DFT results

compound & functional & remark & thermochemical threshold energy at 0 K [eV] \\
\hline
the gas-phase dissociative ionization e⁻ + ReO2F → ReO2⁺ + F + 2 e⁻ & ωB97M-V//ωB97X-D3(BJ) & not checked against measurements; a ground state's spin is unsure & 15.40 \\